DD-RSH-CAM run on h-boron nitride, interstitial Cu atom (Cu_{i}) finished: d_min(Cu–N), q = +2 = 2.14 Å, d_min(Cu–N), q = +1 = 2.11 Å, d_min(Cu–B), q = 0 = 1.98 Å, d_min(Cu–B), q = -1 = 2.11 Å